compound	space group	system	method	remark	result
SnTi3O8	Cmmm	-	PBE0	-	theoretical minimum direct energy gap 4.18 eV; mass density 5.04 g/cc; energy relative to competing phases 47 meV atom⁻¹
SnZnNa2O4	Pc	-	DFT-HSE06	-	theoretical minimum direct energy gap 3.47 eV
LaSiBO5 stillwellite	P3_1	-	DFT-HSE06	-	theoretical minimum direct energy gap 7.18 eV
MoLuO4	C2/c	-	DFT-HSE06	-	theoretical minimum direct energy gap 1.58 eV; theoretical band gap with SOC 1.51 eV
InCuSiS4	I-4	-	DFT-r2SCAN	-	theoretical minimum direct energy gap 1.89 eV
Mn2HgCuO6	C2/m	-	r2SCAN+U	-	theoretical minimum direct energy gap 1.59 eV
AlSbO3	R3m	-	DFT-HSE06	-	theoretical minimum direct energy gap 4.36 eV; theoretical band gap with SOC 4.32 eV; mass density 5.74 g/cc; energy relative to competing phases 156 meV atom⁻¹
Sn2Te5	C2/m	-	DFT-HSE06	-	theoretical minimum direct energy gap 0.81 eV
RaCuPO4F	P2_12_12_1	-	r2SCAN+U	-	theoretical minimum direct energy gap 2.30 eV
TbRbSe2	R-3m	-	DFT-HSE06	4f levels left out	theoretical minimum direct energy gap 3.54 eV
K3SiF7	P4/mbm	-	DFT-HSE06	-	theoretical minimum direct energy gap 8.58 eV
Ga3K2	I4/mmm	-	DFT-HSE06	-	theoretical minimum direct energy gap 0.87 eV; theoretical band gap with SOC 0.71 eV
Bi2Si3O9	P63/m	-	DFT-HSE06	-	theoretical minimum direct energy gap 5.09 eV
TiRhSbO6	P312	-	DFT-HSE06	-	theoretical minimum direct energy gap 2.97 eV
BaTeO4	P2_1/c	spin polarization neglected	DFT-r2SCAN	-	theoretical minimum direct energy gap 3.13 eV
Sr3Zr2O7	Cmc21	-	DFT-r2SCAN	-	theoretical minimum direct energy gap 4.34 eV
Ruddlesden-Popper Al2Sm2SrO7	-	-	DFT-HSE06	4f levels left out	theoretical minimum direct energy gap 5.41 eV; theoretical band gap with SOC 5.05 eV
HfCa2O4	Pbca	-	PBE0	-	theoretical minimum direct energy gap 6.93 eV; mass density 5.56 g/cc; energy relative to competing phases 29 meV atom⁻¹
TiBaOF4	Pbcm	-	DFT-HSE06	-	theoretical minimum direct energy gap 5.25 eV; theoretical band gap with SOC 5.25 eV; mass density 4.60 g/cc; energy relative to competing phases -18 meV atom⁻¹
GaInAg2S4	I-4	-	DFT-HSE06	-	theoretical minimum direct energy gap 1.85 eV; mass density 4.71 g/cc; energy relative to competing phases 0 meV atom⁻¹
ZnBeSi2As4	I-4	-	DFT-HSE06	-	theoretical minimum direct energy gap 1.76 eV
IrSc2O6	P4_2/mnm	-	DFT-HSE06	-	theoretical minimum direct energy gap 1.58 eV
CuIn2PSe2	I-4m2	-	HSE06+D3	-	theoretical minimum direct energy gap 0.96 eV; theoretical band gap with SOC 0.90 eV; mass density 5.54 g/cc; energy relative to competing phases 3 meV atom⁻¹
Cu2CdSiSe4	P-42m	-	DFT-HSE06	-	theoretical minimum direct energy gap 1.42 eV